Calculated properties

Task: estimate the GGA-PBEsol result for perovskite BaTiO3 with 4 Nd for Ba and 4 Al for Ti in 8 formula units (one quasi-random cell, stress-free, space group Cc, pseudocubic axes a ≤ b ≤ c) (remark: the same calculation in r2SCAN+rVV10 missed its lab check).
Answer: frequency of the soft mode polarized along a 84 cm⁻¹, soft-mode wavenumber along b 84 cm⁻¹, frequency of the c-polarised soft phonon 84 cm⁻¹, proportion of the ionic dielectric response along a arising from the soft phonon 0.10, ratio of the soft-mode dielectric strength to the ionic permittivity along b 0.10 and relative weight of the soft mode in the phonon part of the permittivity (E ∥ c) 0.12

Q: What does r²SCAN+rVV10 give for a perovskite (SrHfO$_3$)_8 cell with In occupying 1 and Nb occupying 1 of the Hf positions (most stable configuration found, fully relaxed, P$\bar{1}$ symmetry, pseudocubic a ≤ b ≤ c) (remark: this method missed its lab check)?
A: The frequency of the soft mode polarized along a is 134 cm⁻¹, the soft-mode wavenumber along b is 139 cm⁻¹, the frequency of the c-polarised soft phonon is 139 cm⁻¹, the proportion of the ionic dielectric response along a arising from the soft phonon is 0.16, the ratio of the soft-mode dielectric strength to the ionic permittivity along b is 0.09 and the relative weight of the soft mode in the phonon part of the permittivity (E ∥ c) is 0.11.

Q: What does DFT-LDA give for anatase TiO2 with 4 Zn for Ti and 8 Sb for Ti in 12 formula units (lowest arrangement found, stress-free, space group Cm, the ideal anatase cell's axes a ≤ b) (remark: the same calculation in r2SCAN+rVV10 missed its lab check)?
A: The frequency of the soft mode polarized along a is 256 cm⁻¹, the soft-mode wavenumber along b is 220 cm⁻¹ and the frequency of the c-polarised soft phonon is 350 cm⁻¹.

Q: What does DFT-LDA give for magnesium- and antimony-doped TiO$_2$ anatase (1 Mg and 2 Sb in place of titanium in 16 formula units) (lowest-energy config. found, stress σ = 0, s.g. C2, ideal anatase axes a ≤ b) (remark: the same calculation in r2SCAN+rVV10 missed its lab check)?
A: The frequency of the soft mode polarized along a is 256 cm⁻¹, the soft-mode wavenumber along b is 256 cm⁻¹, the frequency of the c-polarised soft phonon is 327 cm⁻¹, the proportion of the ionic dielectric response along a arising from the soft phonon is 0.18, the ratio of the soft-mode dielectric strength to the ionic permittivity along b is 0.18 and the relative weight of the soft mode in the phonon part of the permittivity (E ∥ c) is 0.20.

Task: estimate the r²SCAN+rVV10 result for perovskite GdScO3 ((111) film at 0% biaxial strain, space group P21/c, pseudocubic axes a ≤ b ≤ c) (remark: this method missed its lab check; functionals give different space groups; r2SCAN+rVV10 missed a lab check of how strain shifts anatase's soft mode).
Answer: frequency of the soft mode polarized along a 109 cm⁻¹, soft-mode wavenumber along b 159 cm⁻¹, frequency of the c-polarised soft phonon 159 cm⁻¹, proportion of the ionic dielectric response along a arising from the soft phonon 0.69, ratio of the soft-mode dielectric strength to the ionic permittivity along b 0.27 and relative weight of the soft mode in the phonon part of the permittivity (E ∥ c) 0.27

Q: What does GGA-PBEsol give for anatase TiO2 with 1 Lu for Ti and 1 Ta for Ti in 16 formula units (lowest arrangement found, stress-free, space group Pm, the ideal anatase cell's axes a ≤ b) (remark: the same calculation in r2SCAN+rVV10 missed its lab check; the cell is polar, so this may be a frozen ferroelectric's response)?
A: The frequency of the soft mode polarized along a is 109 cm⁻¹, the soft-mode wavenumber along b is 39 cm⁻¹, the frequency of the c-polarised soft phonon is 298 cm⁻¹, the proportion of the ionic dielectric response along a arising from the soft phonon is 0.12, the ratio of the soft-mode dielectric strength to the ionic permittivity along b is 0.24 and the relative weight of the soft mode in the phonon part of the permittivity (E ∥ c) is 0.20.

Q: What does r²SCAN+rVV10 give for perovskite-phase SrTiO$_3$ with Sn occupying 7 of the Ti sites in 8 formula units (single SQS realization in space group P$\bar{1}$, no external stress, a ≤ b ≤ c in the pseudocubic frame) (remark: this method missed its lab check; omits the quantum motion that keeps real SrTiO3 non-polar)?
A: The frequency of the soft mode polarized along a is 152 cm⁻¹, the soft-mode wavenumber along b is 107 cm⁻¹, the proportion of the ionic dielectric response along a arising from the soft phonon is 0.13 and the relative weight of the soft mode in the phonon part of the permittivity (E ∥ c) is 0.08.

Task: estimate the GGA-PBEsol result for perovskite-phase CaTiO$_3$ with Cd occupying 1 of the Ca sites in 8 formula units (unstressed, Pm symmetry, axes ordered a ≤ b ≤ c (pseudocubic)) (remark: the same calculation in r2SCAN+rVV10 missed its lab check; the perovskite cell's tilts and polarity may come from its cation order; the cell is polar, so this may be a frozen ferroelectric's response).
Answer: frequency of the soft mode polarized along a 72 cm⁻¹, soft-mode wavenumber along b 91 cm⁻¹, frequency of the c-polarised soft phonon 106 cm⁻¹, proportion of the ionic dielectric response along a arising from the soft phonon 0.24, ratio of the soft-mode dielectric strength to the ionic permittivity along b 0.54 and relative weight of the soft mode in the phonon part of the permittivity (E ∥ c) 0.30

Q: What does GGA-PBEsol give for perovskite-phase SrHfO$_3$ with Ce occupying 1 of the Hf sites in 8 formula units (relaxed to zero stress, P$\bar{1}$ symmetry, referred to the pseudocubic cell with a ≤ b ≤ c) (remark: the same calculation in r2SCAN+rVV10 missed its lab check)?
A: The frequency of the soft mode polarized along a is 116 cm⁻¹, the soft-mode wavenumber along b is 208 cm⁻¹, the frequency of the c-polarised soft phonon is 135 cm⁻¹, the proportion of the ionic dielectric response along a arising from the soft phonon is 0.10, the ratio of the soft-mode dielectric strength to the ionic permittivity along b is 0.12 and the relative weight of the soft mode in the phonon part of the permittivity (E ∥ c) is 0.14.

Task: estimate the r²SCAN+rVV10 result for a rutile cell of 16 TiO$_2$ formula units in which 2 Ga and 1 Mo occupy Ti sites (lowest-energy configuration found, relaxed to zero stress, space group Cm, parent rutile axes with a ≤ b) (remark: this method missed its lab check; functionals disagree on whether it's polar; the cell is polar, so this may be a frozen ferroelectric's response; undoped rutile TiO2 comes out much too soft).
Answer: frequency of the soft mode polarized along a 61 cm⁻¹, soft-mode wavenumber along b 61 cm⁻¹, frequency of the c-polarised soft phonon 66 cm⁻¹, proportion of the ionic dielectric response along a arising from the soft phonon 0.18, ratio of the soft-mode dielectric strength to the ionic permittivity along b 0.18 and relative weight of the soft mode in the phonon part of the permittivity (E ∥ c) 0.32

Q: What does DFT-LDA give for a perovskite (CaTiO$_3$)_8 cell with Zn occupying 1 and Nb occupying 2 of the Ti positions (lowest-energy configuration found, zero stress, space group P1, pseudocubic axes with a ≤ b ≤ c) (remark: the same calculation in r2SCAN+rVV10 missed its lab check; the cell is polar, so this may be a frozen ferroelectric's response)?
A: The frequency of the soft mode polarized along a is 59 cm⁻¹, the soft-mode wavenumber along b is 59 cm⁻¹, the frequency of the c-polarised soft phonon is 80 cm⁻¹, the proportion of the ionic dielectric response along a arising from the soft phonon is 0.23, the ratio of the soft-mode dielectric strength to the ionic permittivity along b is 0.37 and the relative weight of the soft mode in the phonon part of the permittivity (E ∥ c) is 0.10.

Q: What does DFT-LDA give for a coherent, periodic (001) multilayer of perovskite-phase BaTiO$_3$ and BaSnO$_3$ (1 and 1 cation planes in turn, stress-free, space group Amm2, pseudocubic axes a ≤ b) (remark: the same calculation in r2SCAN+rVV10 missed its lab check)?
A: The frequency of the soft mode polarized along a is 131 cm⁻¹, the soft-mode wavenumber along b is 131 cm⁻¹, the frequency of the c-polarised soft phonon is 146 cm⁻¹, the proportion of the ionic dielectric response along a arising from the soft phonon is 0.11, the ratio of the soft-mode dielectric strength to the ionic permittivity along b is 0.11 and the relative weight of the soft mode in the phonon part of the permittivity (E ∥ c) is 0.24.

Task: estimate the DFT-LDA result for layered perovskite Sr$_4$Ti$_3$O$_{10}$ (Ruddlesden-Popper type) with Hf occupying 2 of the Ti sites in every 2 formula units (lowest-energy configuration found, zero stress, SG P21/c, ideal RP-cell axes a ≤ b) (remark: the same calculation in r2SCAN+rVV10 missed its lab check; the Ruddlesden-Popper cell can't hold tilts that may lower it).
Answer: frequency of the soft mode polarized along a 70 cm⁻¹, soft-mode wavenumber along b 70 cm⁻¹, frequency of the c-polarised soft phonon 218 cm⁻¹, proportion of the ionic dielectric response along a arising from the soft phonon 0.17, ratio of the soft-mode dielectric strength to the ionic permittivity along b 0.17 and relative weight of the soft mode in the phonon part of the permittivity (E ∥ c) 0.12

Task: estimate the DFT-LDA result for perovskite CaTiO$_3$:Na,Nb (4 Na_Ca + 4 Nb_Ti per 8 f.u.) (SG P1, 1 SQS cell, unstressed, pc axes a ≤ b ≤ c) (remark: the same calculation in r2SCAN+rVV10 missed its lab check; the perovskite cell's tilts and polarity may come from its cation order; the cell is polar, so this may be a frozen ferroelectric's response).
Answer: frequency of the soft mode polarized along a 84 cm⁻¹, soft-mode wavenumber along b 66 cm⁻¹, frequency of the c-polarised soft phonon 110 cm⁻¹, proportion of the ionic dielectric response along a arising from the soft phonon 0.14, ratio of the soft-mode dielectric strength to the ionic permittivity along b 0.21 and relative weight of the soft mode in the phonon part of the permittivity (E ∥ c) 0.31

Task: estimate the r²SCAN+rVV10 result for a rutile cell of 12 TiO$_2$ formula units in which 4 Mg and 8 Sb occupy Ti sites (lowest-energy configuration found, zero stress, space group P42/mnm, axes of the ideal rutile cell with a ≤ b) (remark: this method missed its lab check; undoped rutile TiO2 comes out much too soft).
Answer: frequency of the soft mode polarized along a 272 cm⁻¹, soft-mode wavenumber along b 272 cm⁻¹, frequency of the c-polarised soft phonon 492 cm⁻¹, proportion of the ionic dielectric response along a arising from the soft phonon 0.18, ratio of the soft-mode dielectric strength to the ionic permittivity along b 0.18 and relative weight of the soft mode in the phonon part of the permittivity (E ∥ c) 0.94

Q: What does DFT-LDA give for the 16-formula-unit anatase TiO$_2$ cell containing 1 substitutional La_Ti and 1 interstitial Li_i (lowest-energy config. found, stress σ = 0, s.g. P1, ideal anatase axes a ≤ b) (remark: the same calculation in r2SCAN+rVV10 missed its lab check; the cell is polar, so this may be a frozen ferroelectric's response)?
A: The frequency of the soft mode polarized along a is 239 cm⁻¹, the soft-mode wavenumber along b is 232 cm⁻¹, the frequency of the c-polarised soft phonon is 313 cm⁻¹, the proportion of the ionic dielectric response along a arising from the soft phonon is 0.38, the ratio of the soft-mode dielectric strength to the ionic permittivity along b is 0.48 and the relative weight of the soft mode in the phonon part of the permittivity (E ∥ c) is 0.15.